DFT results

formula & symmetry & case & functional & remark & result \\
\hline
the gas-phase dissociative ionization e⁻ + SiHFBrI → SiHFBr⁺ + I + 2 e⁻ & - & - & CCSD(T)//ωB97X-D3(BJ) & not checked against measurements & thermochemical threshold at 0 K 11.07 eV \\
fragmentation of surface-bound CCC into surface-bound C2 and a carbon adatom on the silicon-terminated (011) face of MnP-type RhSi (axes chosen so that b < a < c) & - & - & r2SCAN+rVV10//rev-vdW-DF2 & not checked against measurements & reaction energy with each species adsorbed separately 0.75 eV \\
bare (0001) face of ruthenium & - & reaction HfCpCl3 → Hf(C5H5)Cl2* + Cl* (HfCpCl3 = trichloro(cyclopentadienyl)hafnium), 1.01 nm² supercell, gas pressure 10 Pa & transition-state theory on optB88-vdW//r2SCAN+rVV10 & r2SCAN+rVV10 missed its lab check on sticking probabilities; the adsorbed molecule has a nearly broken bond & log10 of the rate constant from the adsorbed state in s⁻¹ at 250 °C 6.4 \\
Langmuir-Hinshelwood step hfac* + N$_2$H$_4$* → Hhfac* + NH$_2$NH* on Ir(111) & - & Hhfac: hexafluoroacetylacetone (enol), hfac: hexafluoroacetylacetonate & r2SCAN+rVV10//rev-vdW-DF2 & the same calculation in rev-vdW-DF2 missed its lab check; a lower minimum lies just before the saddle; the top lies below the separated reactants or products & E$_a$ relative to separately adsorbed reactants -0.06 eV \\
GaInO$_4$Zn & P2/m & Zn-on-Ga antisite adjacent to a Zn-on-Ga antisite (Zn$_{\mathrm{Ga}}$–Zn$_{\mathrm{Ga}}$), Ga and Zn ordered in rows, charge +1, spin 3/2, about Cs symmetry, nucleus: O with 3 Zn at 2.00 to 2.01 Å, with the most spin & DD-PBE0 on HSE06 geometries & - & isotropic part of the ¹⁷O hyperfine tensor -17.7 MHz; oxygen-17 anisotropic hyperfine constant b, defined by A∥ = a + 2b -41.6 MHz; C$_Q$(¹⁷O) -13.6 MHz; Voronoi atomic spin population ρ 0.832 electrons \\
AlH(CH$_3$)Cl* on Al/Ni-terminated NiAl(110) & - & - & optB88-vdW//rev-vdW-DF2 & the same calculation in rev-vdW-DF2 missed its lab check & adsorption energy E$_{ads}$ (negative = bound) -1.87 eV; energy of formation from Al(s), CH$_4$(g), HCl(g) and H$_2$(g) -2.11 eV \\
wurtzite AlN with Sc on 25% of the cation sites & - & (0001) film at -2% biaxial strain, one quasi-random Al36Sc12N48 cell, single domain & DFT (LDA) & not checked against measurements & C11 347 GPa; C12 172 GPa; C13 141 GPa; C33 287 GPa; C44 89 GPa \\
amorphous SiO$_2$ with a methylated surface, used as a model of SiOCH, having 2.8 Si-CH$_3$ and 1.4 OH per square nanometer & - & ethanethiol adsorbed, 1.45 nm² supercell & transition-state theory on optB88-vdW//r2SCAN+rVV10 & not checked against measurements; one patch of a glass that a learned potential made; the slab may have a lower form & Arrhenius activation energy for molecular desorption (250 °C) 0.66 eV; log10 of the rate constant for non-dissociative desorption in s⁻¹ at 150 °C 8.1; log10 of the rate constant for non-dissociative desorption in s⁻¹ at 250 °C 9.6; log10 of the rate constant for non-dissociative desorption in s⁻¹ at 350 °C 10.6; log10 of the rate constant for non-dissociative desorption in s⁻¹ at 450 °C 11.4 \\
c-Si & - & S–vacancy pair (S$_{\mathrm{Si}}$–V$_{\mathrm{Si}}$), overall spin moment 0 μB when the defect charge is 0, 1 μB when it is -1 & DD-r2SCAN & the spin is unsure & ΔQ in the one-dimensional configuration coordinate diagram (0/-1) 3.56 amu^½ Å; maximum displacement of any atom between the q = 0 and q = -1 geometries 0.37 angstrom \\
cubic diamond (C) & - & Mg substitutional (Mg$_{\mathrm{C}}$), charge 0, spin 1, about C3v symmetry, nucleus: C with 3 C at 1.49 Å and 1 Mg at 1.83 Å, 3.02 Å from the atom with the most spin & PBEsol on HSE06 geometries & not a gapped ground state in this method & isotropic ¹³C hyperfine coupling constant 7.00 MHz; dipolar ¹³C hyperfine coupling constant T (A∥ = a$_{iso}$ + 2T) 7.37 MHz; Voronoi atomic spin population ρ 0.124 electrons \\
Al$_2$O$_3$/Si(001) stack & - & Si atom (bonded to 1 O at 1.68 Å and 3 Si at 2.37 to 2.46 Å; 1.4 Å from the defect's centre; 0.5 Å into the Si from the interface) at an O vacancy (charge 0; 0.2 Å into the amorphous Al2O3 from the interface) in a stack & HSE06 ΔSCF & atoms' shifts narrowly missed their lab check; one small model of the interface; includes a wider rearrangement of the stack; the frozen core made Si's shifts 12% too large in test molecules & silicon 2p core-electron binding energy relative to its average inside the Si with the defect absent 1.05 eV \\
Ir(CH2CHCH2)3 adsorbed on Si-terminated IrSi(011) (axes b < a < c) & - & - & optB88-vdW//rev-vdW-DF2 & the same calculation in rev-vdW-DF2 missed its lab check & adsorption energy E$_{ads}$ (negative = bound) -2.40 eV; energy of formation from Ir(s), CH$_4$(g) and H$_2$(g) 8.29 eV \\
diffusion of the O vacancy in bulk corundum Al2O3 & - & q = 0 e & DFT (r2SCAN) & not checked against measurements; not relaxed in its magnetic state & migration barrier E$_m$ 4.63 eV \\
Pca2_1 ZrO$_2$:(Y,Ga) with 3.12% Y and 3.12% Ga on the cation sublattice and 1.56% charge-compensating V_O on the O sublattice & - & 0 GPa, Zr$_{30}$YGaO$_{63}$ quasirandom supercell, single configuration & DFT (PBEsol) & - & mean strain-clamped static permittivity, electronic plus ionic 27.4; ε$_a$ at fixed strain (static, long axis) 22.8; static dielectric constant along b at fixed strain 28.5; ε$_{cc}$(0) at fixed strain, c being the polar axis 30.8 \\
boron and yttrium co-doped zinc blende AlN, 12.5 at.% B and 12.5 at.% Y on the cation sublattice & - & 0 GPa, Al$_{36}$B$_6$Y$_6$N$_{48}$ quasirandom supercell, single configuration & r2SCAN+rVV10 & - & mean Bader charge on Al atoms 2.48 e; mean Bader charge on Y atoms 1.97 e; mean Bader charge on B atoms 2.23 e; mean Bader charge on N atoms -2.39 e \\
F in place of one N atom in the top plane of the TiN(100) surface & - & F relaxes off the site & r2SCAN+rVV10 on rescaled rev-vdW-DF2 geometries & the same calculation in rev-vdW-DF2 missed its lab check on pure metals & substitution energy (F taken from gaseous HF minus ½ H2, N returned to gaseous NH3 minus 3/2 H2) 0.37 eV; impurity segregation energy, E(this site) − E(same site type 4.3 Å deep) -1.36 eV \\
bixbyite In$_2$O$_3$ & - & F interstitial (F$_{\mathrm{i}}$), energetically preferred configuration in each charge state & DFT (r2SCAN) & not checked against measurements & (0/-1) CTL above the VBM 0.30 eV; dε(0/-1)/dP, referenced to the VBM -8 meV/GPa; ∂(E$_{CBM}$ − ε(0/-1))/∂P 42 meV/GPa \\
the reaction CO2* → CO* + O* on Mo(110) precovered with 5.3 C per nm² & - & 1.12 nm² cell & optB88-vdW//rev-vdW-DF2 & the same calculation in rev-vdW-DF2 missed its lab check on clean surfaces' barriers; the layer has a lower arrangement that the search missed; the surface itself rearranges & change in apparent activation energy relative to the clean surface, both measured from the gas phase -0.46 eV \\
zero-bias MIM junction of FE Hf$_{0.5}$Zr$_{0.5}$O$_2$(001) (Pca2_1) with Ta(110) on both sides & - & 8 cation layers thick, ordered alloy, bcc Ta strained to match the film, abrupt interfaces, single domain, polarization referenced to cubic fluorite & PBEsol with a finer k-mesh on r2SCAN+rVV10 geometries & the same calculation in HSE06 missed its lab check & electron barrier height for polarization directed away from the interface 1.04 eV; electron barrier height for polarization directed toward the interface 1.35 eV; Φ$_p$ (P pointing away from the interface) 3.01 eV; hole injection barrier at the electrode to which the polarization points 2.71 eV \\
substitutional Al on the Hf site at the 90° head-to-tail (011) domain wall of orthorhombic Pca2_1 HfO$_2$ & - & b/c-exchange twin generated by (a,c,b), defect carrying charge -1 at (0, 0, 0) in the high-symmetry nonpolar cell, 1 per 74 Å² of twin wall, each O ion keeps its cation tetrahedron as the wall shifts & LDA on r2SCAN+rVV10 geometries & not checked against measurements & domain-wall propagation barrier in the absence of the defect, at equal wall area 0.088 eV \\
TS2 (SiF$_3$-OSi(OSiH$_3$)$_3$ + HF, Si–O cleavage, SiO$_2$ cluster model, aq.) & - & 3 further explicit waters, etchant at 1 mol/L, associative path; at this point: Si-O forms & ωB97M-V/SMD//B3LYP-D4 & - & Wiberg bond index (WBI) for the Si-O bond to the departing group 0.61; intrinsic atomic orbital partial charge on the central silicon atom 2.03 e; IAO partial charge of the leaving oxygen atom -1.00 e; forming-bond Si–O Wiberg index 0.07 \\
adsorbate-free Cu (100) facet & - & O atom (in O2; bonded to O, and to 2 Cu of the surface; one of 2 alike) of reacted O3 (split into O (on Cu) and O2 (on Cu)), surface concentration Γ = 0.99 nm⁻² & RPBE ΔSCF on r2SCAN+rVV10 geometries & not checked against measurements; other products may be lower & shift in the oxygen 1s binding energy with respect to oxygen bonded to oxygen in gaseous O$_3$, once the adsorbate-free surface's work function is added -6.84 eV \\
the gas-phase dissociative ionization e⁻ + SiPhF3 → SiF3 + Ph⁺ + 2 e⁻ & - & - & PBE0-D3(BJ)//ωB97X-D3(BJ) & not checked against measurements & thermochemical threshold at 0 K 12.78 eV \\
AlN & P6$_3$mc & nitrogen recoil atom, hexagonal wurtzite lattice, struck atom bound to 4 aluminum atoms, cell of 192 atoms at 0 K, a single 20.6 eV recoil in the [-1 0.57 0.43 0.55] direction, 33° from heading straight for a bonded atom, initial line of flight missing the aluminum atom 1.6 Å ahead by 1.0 Å & PBEsol on r2SCAN geometries & not checked against measurements & excess potential energy ΔE$_{pot}$ over the pristine lattice at the trajectory's highest-energy snapshot 16.20 eV \\